Simulation summary

| Formula | Symmetry | System | Theory | ⟨δ⟩ relative to CaSnO3 or SnO2 [mm/s] |
|---|---|---|---|---|
| Ba2AlSn3 | Cm | 119Sn Mössbauer spectrum | r²SCAN | 2.05 |
| orthorhombic Rh3PtSn2 | Pmc21, No. 26 | tin-119 Mössbauer spectra | r²SCAN | 1.36 |
| Ba2Ga5Sn3 | C2/c | 119Sn Mössbauer spectrum | r²SCAN | 2.10 |
| tetragonal SrNiRhSn2 | P4/nmm, No. 129 | tin-119 Mössbauer spectra | r²SCAN | 1.77 |